First-principles data

DFT-r2SCAN predicts that the (0 0 1) facet of Y$_{3}$Zr$_{2}$Sn$_{2}$Sb (Cmcm) has an E$_{surf}$ of 1.27 J/m2. DFT-r2SCAN gives the (1 1 0) facet of ZrIr (P2$_{1}$/m) an E$_{surf}$ of 1.86 J/m2. DFT-r2SCAN predicts that the (110) surface of FeRuGe3 (P-4c2) (remark: may be polar) has an E$_{surf}$ of 1.48 J/m2. r²SCAN+rVV10 predicts that the (1 0 0) facet of Nb$_{2}$WO$_{8}$ (Pmmn) has an E$_{surf}$ of 0.95 J/m2. DFT-r2SCAN predicts that the (20-21) facet of Hf$_{2}$TiW$_{3}$ (P6$_{3}$/mmc) has an E$_{surf}$ of 2.81 J/m2. DFT-r2SCAN predicts that the (11-20) surface of Li3Ta8Co8Ga3Sn5 (R3m) (no spin) has an E$_{surf}$ of 2.40 J/m2. DFT-r2SCAN predicts that the (11-20) facet of wurtzite BP has an E$_{surf}$ of 1.73 J/m2. DFT-r2SCAN predicts that the (1 1 0) facet of BaCuGa (I4$_{1}$md) has an E$_{surf}$ of 0.62 J/m2. DFT-r2SCAN predicts that the (10-17) facet of Ni$_{5}$Ge$_{3}$ (R-3m) (no spin) has an E$_{surf}$ of 0.79 J/m2. DFT-r2SCAN gives the (12-31) facet of La$_{7}$Rh$_{6}$ (P6$_{3}$/m) an E$_{surf}$ of 0.97 J/m2. DFT-r2SCAN gives the (1 1 0) facet of ordered Ba$_{0.5}$Sr$_{0.5}$Zr$_{0.5}$Ti$_{0.5}$N$_{2}$ (P4mm) an E$_{surf}$ of 1.27 J/m2. r²SCAN+rVV10 gives the (20-21) surface of YGa3Te6 (P-31c) an E$_{surf}$ of 0.36 J/m2. DFT-r2SCAN gives the (02-21) facet of Ta$_{7}$O$_{13}$N$_{3}$ (R3m) an E$_{surf}$ of 0.46 J/m2. DFT-r2SCAN gives the (1 0 0) facet of ordered RbCuTe$_{0.5}$S$_{0.5}$ (P2$_{1}$/m) an E$_{surf}$ of 0.13 J/m2. DFT-r2SCAN gives the (2 1 1) facet of BaSrGaTaO$_{6}$ (F-43m) an E$_{surf}$ of 1.41 J/m2. DFT-r2SCAN gives the (211) surface of Mg2Co5SiB2 (P4/mbm) (no spin) an E$_{surf}$ of 2.57 J/m2. DFT-r2SCAN gives the (1 0 0) facet of GdYFe$_{2}$O$_{6}$ (Pmc2$_{1}$) an E$_{surf}$ of 1.39 J/m2. DFT-r2SCAN gives the (1 0 1) facet of Ag$_{2}$ZnSnS$_{4}$ (I-4) an E$_{surf}$ of 0.40 J/m2. DFT-r2SCAN predicts that the (1 0 0) facet of ZrCu$_{4}$Zn (F-43m) has an E$_{surf}$ of 1.94 J/m2. DFT-r2SCAN predicts that the (010) surface of AlSi2C2N (Pmn21) has an E$_{surf}$ of 2.41 J/m2. DFT-r2SCAN gives the (0 1 0) facet of BiNb$_{2}$SbO$_{8}$ (P2$_{1}$) an E$_{surf}$ of 0.62 J/m2. DFT-r2SCAN predicts that the (1 1 2) facet of TaW$_{2}$Mo (Pmma) has an E$_{surf}$ of 3.27 J/m2. DFT-r2SCAN predicts that the (1 1 1) facet of CoAl$_{2}$ (Fm-3m) (no spin) has an E$_{surf}$ of 1.57 J/m2. r²SCAN+rVV10 predicts that the (0001) facet of Cu$_{2}$MgI$_{4}$ (P-3m1) has an E$_{surf}$ of 0.12 J/m2. DFT-r2SCAN predicts that the (103) surface of Mg4MnTaN6 (Fdd2) has an E$_{surf}$ of 1.11 J/m2. DFT-r2SCAN gives a (103) slab of thulium rhodium germanide (TmRh2Ge2) (I4/mmm, tetragonal) an E$_{surf}$ of 1.30 J/m2. DFT-r2SCAN predicts that the (1 1 0) facet of Ba$_{8}$BiZn$_{4}$W$_{3}$O$_{24}$ (Pm-3m) has an E$_{surf}$ of 0.98 J/m2. DFT-PBEsol predicts that the (100) surface of Al5GeP4 (I-4) has an E$_{surf}$ of 0.89 J/m2. r²SCAN+rVV10 gives the (111) surface of NaCa2YTe4 (P2/m) an E$_{surf}$ of 0.43 J/m2. r²SCAN+rVV10 predicts that the (10-14) facet of KInTe$_{2}$ (R-3m) has an E$_{surf}$ of 0.24 J/m2. DFT-r2SCAN predicts that the (211) surface of GeMo2O6 (P42/mnm) has an E$_{surf}$ of 1.48 J/m2. DFT-r2SCAN gives the (1 1 2) facet of CuAl$_{2}$PN$_{4}$ (I-4) (remark: may be polar) an E$_{surf}$ of 2.55 J/m2.